DFT results

When orthorhombic Y2TiO5 (Pnma) is calculated with r²SCANh, the calculated energy band gap is 4.86 eV.
When Al2BAs3 (#9) is calculated with HSEsol, the calculated energy band gap is 1.44 eV.
We ran DFT-PBE on Al2Zr2O5S2 (I4/mmm) and found that its calculated energy band gap is 2.08 eV.
When Pb2HfTiO6 (#99) is calculated with DFT-HSE06, the calculated energy band gap is 3.48 eV.
When NaOH·2H2O (P-1) is calculated with r²SCAN+rVV10, the calculated energy band gap is 4.92 eV.
We ran DFT-HSE06 on LuMn5Te8 (#156) and found that its calculated energy band gap is 0.29 eV.
When ThPt2Sn2 (P4/nmm) is calculated with DFT-r2SCAN, the calculated energy band gap is 0.00 eV.
When Co2O3 (C2/m) is calculated with r²SCAN+U+rVV10, the calculated energy band gap is 1.40 eV. Experiment gives Co2O3 (phase not stated) a band gap of 1.8 eV (approximate value).
When RbTiH4 (#115) is calculated with DFT-r2SCAN, the calculated energy band gap is 0.26 eV.
When ScTeBr (R3m) is calculated with DFT-HSE06, the calculated energy band gap is 1.74 eV.
When CrV2O7 (#5) is calculated with DFT-r2SCAN, the calculated energy band gap is 0.00 eV.
We ran DFT-HSE06 on Bi2O2Te (#139) and found that its calculated energy band gap is 0.30 eV.
When LiInBr2 (I4/mcm) is calculated with DFT-HSE06, the calculated energy band gap is 1.21 eV.
When AgAl2Cl7 (C2) is calculated with DFT-HSE06, the calculated energy band gap is 5.34 eV.
When LiCu2As2 (#139) is calculated with r²SCAN+rVV10, the calculated energy band gap is 0.00 eV.
When NaH2BS3O12 (C2) is calculated with DFT-HSE06, the calculated energy band gap is 8.21 eV.
When PdSc6I10 (P-1) is calculated with DFT-HSE06, the calculated energy band gap is 0.96 eV.
When KFeF3 (Pm-3m) is calculated with DFT-r2SCAN, the calculated energy band gap is 1.27 eV.
When KBaHgBi (#216) is calculated with DFT-HSE06, the calculated energy band gap is 1.08 eV.
We ran evGW0 on Bi4CdTe7 (#164) and found that its calculated energy band gap is 0.80 eV.
When PbHgIn2Te4 (#23) is calculated with r²SCAN+rVV10, the calculated energy band gap is 0.00 eV.
When Cs2At5Cl (#11) is calculated with DFT-HSE06, the calculated energy band gap is 2.20 eV.
When Mn3FeSb4 (Cmce) is calculated with DFT-r2SCAN, the calculated energy band gap is 0.00 eV.
When LuRhS3 (#62) is calculated with DFT-r2SCAN, the calculated energy band gap is 0.49 eV.